DFT results

Crystal	Space group	System	Functional	Remark	Local moment on the Pd atom (charge -1, in its PAW sphere) [μB]
orthorhombic silicon carbodiimide nitride	Aea2	palladium interstitial defect	r2SCAN	the spin is unsure; a lower state may be missing	0.13